Calculations on Y$_{3}$Sc$_{7}$ (space group C2/m) with DFT (r2SCAN) yield a mean net atomic charge of Y from Bader analysis of 0.54 e and a mean net atomic charge of Sc from Bader analysis of -0.20 e.